crystal; symmetry; system; theory; N(E) within ~0.4 eV of EF [states/eV per atom]
B2 RuAl; No. 221; cadmium replacing ruthenium (CdRu), substitution level 1/16; HSEsol; 0.455